Simulation summary

V₂W₃C₂N₃ in Pm, No. 6, +3% biaxial strain in (001), no Poisson relaxation
functional: DFT-LDA
electronic DOS in a window of about ±0.2 eV centered on the Fermi energy: 0.228 states/eV per atom
average of the two in-plane principal stresses (tension taken as positive): 27.06 GPa

HfTaNi6 in P-6m2
functional: DFT (PBE)
electronic DOS in a window of about ±0.2 eV centered on the Fermi energy: 0.462 states/eV per atom

NbSSe in P-6m2
functional: revPBE
electronic DOS in a window of about ±0.2 eV centered on the Fermi energy: 0.879 states/eV per atom

YAg₂P₂ in I4/mmm, No. 139
functional: DFT (PBE)
electronic DOS in a window of about ±0.2 eV centered on the Fermi energy: 0.409 states/eV per atom
Drude plasma energy ħω_p averaged over directions: 5.377 eV
in-plane Drude plasma frequency: 4.272 eV
c-axis Drude plasma frequency: 7.087 eV
(ρλ)_avg over directions: 12.82 10⁻¹⁶ Ω m²
resistivity–mean free path product in the basal plane: 18.00 10⁻¹⁶ Ω m²

NbPbS₂ in P6₃/mmc, No. 194
functional: DFT-LDA
remark: doubtful
electronic DOS in a window of about ±0.2 eV centered on the Fermi energy: 0.348 states/eV per atom

copper monoselenide (CuSe) in P4/nmm, No. 129, (001) biaxial strain, ε = +2.4%
functional: PBE+SOC
electronic DOS in a window of about ±0.2 eV centered on the Fermi energy: 0.734 states/eV per atom

SiGe in P63/mmc
functional: DFT (PBE)
electronic DOS in a window of about ±0.2 eV centered on the Fermi energy: 0.371 states/eV per atom
ΔE relative to I4̄m2: 330.1 meV/atom

ordered PbGe₀.₅Si₂.₅ in Cm, No. 8, -3% [010] uniaxial strain
functional: r2SCAN+rVV10
electronic DOS in a window of about ±0.2 eV centered on the Fermi energy: 0.075 states/eV per atom